First-principles data

| Formula | Symmetry | Method | ΔHf [eV atom⁻¹] |
|---|---|---|---|
| cubic ordered Mg₀.₇₅Zn₀.₂₅Te | P4̄3m, No. 215 | PET-OMat-S (machine-learned potential) | -0.77 |